## CdSnO3 in C2/m
LDA results
CBM effective mass: 0.19 m_e